First-principles data

formula; space group; case; functional; result
ordered AlAs0.5P0.5; I-42d, tetragonal; free holes; HSE06 + spin-orbit coupling; "Seebeck coefficient (1e+18 cm⁻³ doping, 600 K) 647 uV/K; Seebeck coefficient (1e+19 cm⁻³ doping, 600 K) 450 uV/K; Seebeck coefficient (1e+20 cm⁻³ doping, 600 K) 260 uV/K; Seebeck coefficient (1e+21 cm⁻³ doping, 600 K) 109 uV/K"
francisite-type YCu3O8Se2Cl; -; at 300 K; DFT-r2SCAN; "frequency at 50% cumulative lattice thermal conductivity for 100 nm grains 133 1/cm; frequency at 90% cumulative lattice thermal conductivity for 100 nm grains 368 1/cm"